{"formula": "orthorhombic SrPd3O6", "sg": "Cmmm, No. 65", "case": "calculated at 600 K", "xc": "r²SCAN", "frequency at 50% cumulative lattice thermal conductivity for 100 nm grains [cm-1]": 113, "frequency at 90% cumulative lattice thermal conductivity for 100 nm grains [cm-1]": 368}
{"formula": "triclinic RbZnBP2O8", "sg": "P-1, No. 2", "case": "calculated at 600 K", "xc": "r²SCAN", "frequency at 50% cumulative lattice thermal conductivity for 100 nm grains [cm-1]": 57, "frequency at 90% cumulative lattice thermal conductivity for 100 nm grains [cm-1]": 869}
{"formula": "rhombohedral ZnGeAsP", "sg": "R3m, No. 160", "case": "calculated at 300 K", "xc": "r²SCAN", "frequency at 50% cumulative lattice thermal conductivity for 100 nm grains [cm-1]": 80, "frequency at 90% cumulative lattice thermal conductivity for 100 nm grains [cm-1]": 137}
{"formula": "monoclinic C2AS", "sg": "P2_1, No. 4", "case": "calculated at 300 K", "xc": "r²SCAN", "frequency at 50% cumulative lattice thermal conductivity for 100 nm grains [cm-1]": 98, "frequency at 90% cumulative lattice thermal conductivity for 100 nm grains [cm-1]": 421}
{"formula": "rhombohedral MgMn2SnO6", "sg": "R3, No. 146", "case": "calculated at 600 K", "xc": "r2SCAN+U", "frequency at 50% cumulative lattice thermal conductivity for 100 nm grains [cm-1]": 87, "frequency at 90% cumulative lattice thermal conductivity for 100 nm grains [cm-1]": 231}
{"formula": "SrLaCoO4", "sg": "I4mm", "case": "at 300 K", "xc": "r2SCAN+U", "frequency at 50% cumulative lattice thermal conductivity for 100 nm grains [cm-1]": 99, "frequency at 90% cumulative lattice thermal conductivity for 100 nm grains [cm-1]": 293}
{"formula": "MgVO3", "sg": "Cmcm", "case": "at 300 K", "xc": "r2SCAN+U", "frequency at 50% cumulative lattice thermal conductivity for 100 nm grains [cm-1]": 105, "frequency at 90% cumulative lattice thermal conductivity for 100 nm grains [cm-1]": 476}
{"formula": "orthorhombic ordered Hg0.75Cd0.25Te", "sg": "Pmn2_1, No. 31", "case": "calculated at 300 K", "xc": "r2SCAN+rVV10", "frequency at 50% cumulative lattice thermal conductivity for 100 nm grains [cm-1]": 33, "frequency at 90% cumulative lattice thermal conductivity for 100 nm grains [cm-1]": 77}
{"formula": "K2LiAlH6", "sg": "R-3m", "case": "at 300 K", "xc": "r²SCAN", "frequency at 50% cumulative lattice thermal conductivity for 100 nm grains [cm-1]": 71, "frequency at 90% cumulative lattice thermal conductivity for 100 nm grains [cm-1]": 136}
{"formula": "alpha-neodymium metaborate", "case": "calculated at 600 K", "xc": "r²SCAN", "frequency at 50% cumulative lattice thermal conductivity for 100 nm grains [cm-1]": 147, "frequency at 90% cumulative lattice thermal conductivity for 100 nm grains [cm-1]": 833}
{"formula": "orthorhombic La2OSe2", "sg": "Pnma, No. 62", "case": "calculated at 300 K", "xc": "r2SCAN+rVV10", "frequency at 50% cumulative lattice thermal conductivity for 100 nm grains [cm-1]": 52, "frequency at 90% cumulative lattice thermal conductivity for 100 nm grains [cm-1]": 148}
{"formula": "cubic CdRh2O4", "sg": "Fd-3m, No. 227", "case": "calculated at 600 K", "xc": "r²SCAN", "frequency at 50% cumulative lattice thermal conductivity for 100 nm grains [cm-1]": 99, "frequency at 90% cumulative lattice thermal conductivity for 100 nm grains [cm-1]": 263}